Computed values

crystal, case, functional, remark, absolute IR intensity A per cell (E-field perpendicular to the surface) [km/mol]
Mo(110) (clean), "band of the Mo-B stretch of B bonded to two Cl and three Mo (mixed with the B-Cl stretch of Cl bonded to B and two Mo; one mode per cell) at the reacting site after the step BCl3 → BCl2* + Cl*, cell covering 1.1 square nanometres", r2SCAN+rVV10, not checked against measurements; the product may have lower forms, 0.3
a-SiO2 with 4.1 surface OH sites per nm², "band of the O-H stretch of weakly hydrogen-bonded OH bonded to Si (one mode per cell) at the reacting site before the step O-H* + O-Ru(C5H5)* → (O)2Ru* + CpH (earlier: RuCp2 binds at O-H and loses Cp as CpH), cell covering 1.5 square nanometres", DFT-PBEsol, "not checked against measurements; one small patch, and a learned potential made the glass", 0.0
"hydroxylated monoclinic HfO2(-111), with 2.3 terminal OH and 2.3 bridging OH per nm²", "band of the antisymmetric Hf-O stretch of O bonded to three Hf and Mo (mixed with the Mo-O stretch of O bonded to three Hf and Mo; the highest in wavenumber of 3 such; one mode per cell) at the reacting site after the step O-MoF5* + H2O → O-MoF4(OH)* + HF (earlier: MoF6 binds at O-H and loses F as HF), 1.3 nm² cell", r2SCAN+rVV10, "not checked against measurements; other bonds also changed, which the equation doesn't show; the product may have lower forms; less sure, as it couples to atoms that were held", 25
otherwise H-covered Si(001)-2×1, "band of the rock of GeH2 bonded to two Ge (mixed with the motion of the slab's own bonds; rock of GeH3 bonded to Ge; one mode per cell) at the reacting site after the step Ge2H6(g) → Ge2H5* + H* (at the two atoms of one dimer (bare Si and bare Ge)), 2.4 nm² cell", rev-vdW-DF2, "not checked against measurements; the product may have lower forms; less sure, as it couples to atoms that were held", 0.9
β-Si3N4(0001) with 6.0 NH2 and 6.0 NH per nm², "band of the symmetric N-H stretch of weakly hydrogen-bonded NH2 bonded to Hf and Si (one mode per cell) at the reacting site after the step N-Hf(NH2)(NEtMe)2* + NH3 → N-Hf(NH2)2(NEtMe)* + HNEtMe (earlier: Hf(NEtMe)4 binds at N-H and loses NEtMe as HNEtMe, then NH3 replaces the grafted group's NEtMe with NH2, releasing HNEtMe), 1.5 nm² cell", r2SCAN+rVV10, not checked against measurements; the product may have lower forms, 0.0
hydroxylated (0001) surface of α-Al2O3 at a bridging OH coverage of 15.3 nm⁻², "band of the C-C stretch of CH2 bonded to C and Si (mixed with the rock of CH3 bonded to C; the higher in wavenumber of 2 such; one mode per cell) at the reacting site after the step O-H* + Si(nPr)Cl3 → O-Si(nPr)Cl2* + HCl, cell covering 1.4 square nanometres", r2SCAN+rVV10, not checked against measurements; the product may have lower forms, 0.9
Ru(0001) (clean), "band of the symmetric Ru-C stretch of CH3 bonded to two Ru (one mode per cell) at the reacting site after the step AlMe3 → AlMe2* + Me*, cell covering 1.0 square nanometres", rev-vdW-DF2, not checked against measurements; the product may have lower forms, 0.2
hydroxyl-covered wurtzite-type ZnO(0001) with 5.6 bridged OH groups per nm², "band of the Zn-O stretch of OH bonded to Hf and Zn (mixed with the Zn-O stretch of O bonded to Hf and Zn; one mode per cell) at the reacting site after the step O-H* + HfCl4 → O-HfCl3* + HCl, cell covering 1.1 square nanometres", r2SCAN+rVV10, not checked against measurements; the slab has an unscreened polarization field; the product may have lower forms, 3.3